Calculated properties

rutile GeO2 (space group P42/mnm), Os on Ge's site, net spin 2 μB at charge 0 and 1 μB at charge -1 | DFT (r2SCAN) (remark: one charge would lose its carrier to a band) | offset ΔQ of the potential energy curve minima for charge states 0 and -1: 0.75 amu^½ Å | maximum atomic displacement between charge states 0 and -1: 0.04 Å
gaseous BH2(NHMe), name: (methylamino)borane | binary-encounter-Bethe (BEB) theory on G0W0 levels//ωB97X-D3(BJ) (remark: not checked against measurements) | ⟨σ_ion v⟩ for Maxwellian electrons at kT_e = 2 eV: 1.3e-16 m³/s | ⟨σ_ion v⟩ for Maxwellian electrons at kT_e = 3 eV: 1.3e-15 m³/s | ⟨σ_ion v⟩ for Maxwellian electrons at kT_e = 5 eV: 9.4e-15 m³/s | ⟨σ_ion v⟩ for Maxwellian electrons at kT_e = 10 eV: 5.3e-14 m³/s
MoSi2 (space group I4/mmm), cleavage through a sheet of Hf on Mo sites in the (001) plane, C11b structure, 2.44 Hf per nm² or 1 per 4 primitive cells of the plane, neutral cell, cut between atomic planes 1.33 Å apart, with Si outermost on both sides | PBEsol on rescaled r²SCAN geometries (remark: not checked against measurements) | change in the work of rigid separation from the pure host value, per hafnium atom: -0.64 eV | peak cohesive stress in unrelaxed cleavage, approximated by the stress at r2SCAN's peak-stress opening: 34.2 GPa | relative change in maximum cleavage stress with respect to the pristine crystal, estimated at the separation where the r²SCAN traction peaks: -4.6 %
gaseous RhI(CO)2, name: dicarbonyliodorhodium | binary-encounter-Bethe (BEB) theory on G0W0 levels//ωB97X-D3(BJ) (remark: not checked against measurements) | total electron ionization cross section at 70 eV: 17.2 Å² | total electron ionization cross section at 100 eV: 16.7 Å² | total electron ionization cross section at 200 eV: 13.5 Å² | total electron ionization cross section at 500 eV: 8.05 Å² | total electron ionization cross section at 1000 eV: 4.92 Å²
the reaction AlH3(N(CH3)3)* → AlH3* + N(CH3)3* on Ru(0001) precovered with 5.9 Cl per nm², 1.02 nm² cell | harmonic transition-state theory on r²SCAN+rVV10//rev-vdW-DF2 (remark: the same calculation in rev-vdW-DF2 missed its lab check on clean surfaces' barriers; the barrier may be too high, as the path starts above the reactants' lowest state; may be too fast, as any rise to the separated fragments isn't counted) | base-10 logarithm of the forward reaction rate constant in s⁻¹ at 200 °C: -6.3 | base-10 logarithm of the forward reaction rate constant in s⁻¹ at 300 °C: -2.9 | base-10 logarithm of the forward reaction rate constant in s⁻¹ at 400 °C: -0.4 | log10(reaction probability per collision from the gas) at 300 °C, site blocking by the layer ignored: 0.0
antipolar orthorhombic (Pbca) Hf0.5Zr0.5O2 with Sc on 12.5% of the cation sites and W on 6.25% of the cation sites, stress-free, one quasi-random Hf13Zr13Sc4W2O64 cell | r²SCAN+rVV10 | mean qB(Sc): 2.14 e | mean qB(Hf): 2.73 e | mean qB(Zr): 2.69 e | mean qB(W): 3.14 e | mean qB(O): -1.33 e
one Sr atom on free-standing monolayer 1H-MoS2 with a 21.8° tilt boundary of pentagons and heptagons, with S-S bonds | RPBE on r²SCAN+rVV10 geometries (remark: not checked against measurements) | through-plane migration barrier across the sheet from the landing site: 4.91 eV
amorphous In-Ga-Zn oxide (In:Ga:Zn = 1:4:1), O atom (bonded to 1 In, 1 Ga and 2 Zn; 2.65 Å from the defect) at an O vacancy with one H 2.0 Å away (charge -1; as H on metal; the missing O was bonded to 1 In and 2 Ga; the metals nearest to the vacant site are Ga at 1.5 Å, In at 1.6 Å, Ga at 2.3 Å, Ga at 3.3 Å and Zn at 3.6 Å) | LAK on r²SCAN geometries (remark: such values missed their lab check; a learned potential made the glass; metals trap two of the electrons, and in HSE06 such forms are almost never as stable as charge +1) | ¹⁷O C_Q: 2.19 MHz
α-cristobalite SiO2(101) surface with 4.9 single silanol groups per nm², band of the O-H stretch of weakly hydrogen-bonded OH bonded to Si (the lower in wavenumber of 2 such; 2 modes per cell) at the reacting site before the step O-H* + SiMe3(NMe2) → O-SiMe3* + HNMe2, simulation cell of 1.6 nm² | HSE06-D3(BJ) | average length of the stretching bonds: 0.964 Å
N substituting for O near the a-HfO2/a-In3GaZn2O8 interface, at a depth of 2.6 Å in amorphous In3GaZn2O8 from interface 1, with 3 In and 1 Zn nearest neighbors | hybrid DFT (HSE06) (remark: one site in one model) | total spin magnetisation in charge state +1: 0.00 μB | minimum bond length at the N atom (N–O bond), charge state +1: 1.478 Å | IAO charge of the N atom, charge state +1: -0.75 e
diamond(111), with one H on each top C atom, after replacing 18.3 H per nm² by Cl, reaction H(surface) + 1/2 Cl2(g) → Cl(surface) + 1/2 H2(g), cell area 0.88 nm² | rev-vdW-DF2//r²SCAN+rVV10 (remark: r2SCAN+rVV10 missed its lab check on metals; a rebuilt layer, which a real surface needn't reach) | avg. reaction energy, zero to current coverage: 1.20 eV
TaN (space group P-62m), Ru on N's site, rich limits set by the pure elements or spontaneous vacancies, ignoring other compounds | DFT (r2SCAN) (remark: not checked against measurements; may not be converged with the cell's size) | solution energy of Ru under Ta-rich conditions, relative to bulk Ru: 5.23 eV | solution energy of Ru under N-rich conditions, relative to bulk Ru: 7.93 eV